First-principles data

Within r2SCAN, B2 LuIr in #221 is found to have a net spin moment of 0.00 μ_B/atom.
ThCr2Ge2C in #123 was studied in PBE, where its net spin moment equals 0.00 μ_B/atom.
Within r2SCAN, TiP (titanium monophosphide) in #194 is found to have a net spin moment of 0.00 μ_B/atom.
Within PBE, RbRhPtPb2 in #119 is found to have a net spin moment of 0.00 μ_B/atom.
Within r2SCAN+rVV10, LaMg3 in Fm-3m is found to have a net spin moment of 0.00 μ_B/atom.
Within r2SCAN, Pt2HfAl in #194 is found to have a net spin moment of 0.00 μ_B/atom.
Th7Co3 in #186 was studied in r2SCAN+rVV10, where its net spin moment equals 0.00 μ_B/atom.
Sr2Pt2Al in #71 was studied in PBE, where its net spin moment equals 0.00 μ_B/atom.
Within PBE, K2Th5Si12 in Immm is found to have a net spin moment of 0.00 μ_B/atom.
Within PBE, CaAuAs in #194 is found to have a net spin moment of 0.00 μ_B/atom.
Within r2SCAN, CeTh2O6 in #164 is found to have a net spin moment of 0.00 μ_B/atom.
rock-salt barium monoxide was studied in r2SCAN+rVV10, where its net spin moment equals 0.00 μ_B/atom.
UPt3 in #221 was studied in r2SCAN, where its net spin moment equals 0.55 μ_B/atom.
Cs2PdF6 in Fm-3m was studied in r2SCAN+rVV10, where its net spin moment equals 0.00 μ_B/atom.
Within r2SCAN+rVV10, LiLu2Ru in #225 is found to have a net spin moment of 0.00 μ_B/atom.
Within vdW-DF3-opt2, TlBiCl6 in C2 is found to have a net spin moment of 0.00 μ_B/atom.
GdY2Cd3 in #123 was studied in r2SCAN, where its net spin moment equals 1.34 μ_B/atom.
Within r2SCAN, Mg2Ni2Sn in #127 is found to have a net spin moment of 0.00 μ_B/atom.
Within r2SCAN+rVV10, LaRuGe3 in #107 is found to have a net spin moment of 0.00 μ_B/atom.
Cs2Cd3Te4 in Ibam was studied in r2SCAN, where its net spin moment equals 0.00 μ_B/atom.
Within r2SCAN+rVV10, CsPd3Bi2 in #164 is found to have a net spin moment of 0.00 μ_B/atom.
Within r2SCAN, BaZnOS (barium zinc oxysulfide) in #186 is found to have a net spin moment of 0.00 μ_B/atom.
BaPt in #221 was studied in r2SCAN, where its net spin moment equals 0.00 μ_B/atom.
Ce2Os2I in #187 was studied in r2SCAN (remark: the magnetic order is undecided), where its net spin moment equals 0.61 μ_B/atom.
Within r2SCAN, TlPbErO3 in #62 (remark: 4f moments left out) is found to have a net spin moment of 0.00 μ_B/atom.
Within r2SCAN+rVV10, LiPbBr3 in #161 is found to have a net spin moment of 0.00 μ_B/atom.
Within r2SCAN, Th4CuAl7 in P-6m2 is found to have a net spin moment of 0.00 μ_B/atom.
BaYCu4 in #51 was studied in r2SCAN, where its net spin moment equals 0.00 μ_B/atom.
TiRh2Cu in P4/mmm was studied in r2SCAN, where its net spin moment equals 0.00 μ_B/atom.
Within r2SCAN+rVV10, SnSe (tin(II) selenide) in #36 is found to have a net spin moment of 0.00 μ_B/atom.
Within PBE, BaAu in #63 is found to have a net spin moment of 0.00 μ_B/atom.
Within r2SCAN, Li2Al3SbO8 in R-3m is found to have a net spin moment of 0.00 μ_B/atom.